Crystal; Case; Method; Remark; Result
Si(110) with a single hydrogen atom chemisorbed on each first-layer silicon atom; etch step (*Si)(*SiH)2SiF + H2O(g) → (*Si)(*SiH)SiF(OH) + *SiH2 (H2O breaking the Si-Si chain bond), 1.25 nm² cell; rev-vdW-DF2//r²SCAN+rVV10; not checked against measurements; "pre-reaction adsorption energy (negative = favorable) -0.21 eV; product energy minus the sum of the isolated reactant energies 0.07 eV"
amorphous InGaZnO4 (cooled at 3 K/ps); "O atom (bonded to 2 In and 1 Ga; 3.50 Å from the defect) at an O vacancy (charge +2; the missing O was bonded to 3 In; nearest metals In at 2.3 Å, In at 2.6 Å, In at 2.7 Å, Ga at 2.8 Å and Ga at 3.1 Å)"; HSE06 on r²SCAN geometries; "such values missed their lab check; a learned potential made the glass"; oxygen-17 quadrupolar coupling C_Q 4.97 MHz
short-circuited Ir/BaTiO3/Ir heterostructure (tetragonal P4mm film, all layers (001)-oriented); 16 cation planes thick, ending in TiO2 below and BaO above, fcc Ir strained to fit the film, abrupt single-domain model, polarized toward the top interface, planes counted from the interface that the polarization points away from; r²SCAN+rVV10; not checked against measurements; "electronic density of states D(EF) in cation layer 13 0.00036 per eV per cation; electronic density of states D(EF) in cation layer 14 0.00013 per eV per cation; electronic density of states D(EF) in cation layer 15 0.0068 per eV per cation; electronic density of states D(EF) in cation layer 16 0.018 per eV per cation"
hydroxylated β-Ga2O3(010), with 5.8 terminal OH and 5.8 bridging OH per nm², after replacing 11.6 OH per nm² by Br; reaction OH(surface) + 1/2 Br2(g) → Br(surface) + 1/2 O2(g) + 1/2 H2(g), 1.37 nm² cell; RPBE//r²SCAN+rVV10; "not checked against measurements; a rebuilt layer, which a real surface needn't reach"; mean reaction energy between zero coverage and this coverage 1.75 eV